β-gallium oxide, nearest-neighbor C_O–Zr_Ga pair, charge -1, at a 6-fold site of Ga and a 4-fold site of O, C1 symmetry, local vibrational mode: the only one, mainly a stretch of Ga-C by DFT-r2SCAN -> share of the mode's kinetic energy (on the defect's C) 0.89, share of the mode's kinetic energy (on a Ga 1.86 Å from the defect's C) 0.04
Cl at the metal/ceramic-type coincidence boundary joining Cu(111) to the Si-terminated (111) face of 3C-SiC, one impurity atom per 0.72 nm², near-coincidence match of 13:9 surface cells, in-plane rotation 13.9°, misfit accommodated by straining SiC -1.4% and -1.4% by DFT-PBEsol (remark: not checked against measurements; an idealized interface, with no sites tried inside the SiC) -> segregation energy from a substitutional site in bulk Cu (negative if bound) (most stable site) -1.34 eV
BaAg₂Sn₂ (I4/mmm, tetragonal), crystal structure from r2SCAN by DFT-r2SCAN -> mean Fermi velocity 9.03 ×10⁵ m/s
MoF₄ adsorbed on Mo(110) with an O precoverage of 8.0 nm⁻², 1.12 nm² of surface per periodic cell by RPBE//rev-vdW-DF2 (remark: the same calculation in rev-vdW-DF2 missed its lab check on clean surfaces; the layer rearranges into a higher form than its reference, and a lower one may exist) -> adsorption energy (negative if bound) -1.48 eV, change in adsorption energy from the clean surface (positive if weaker) 1.29 eV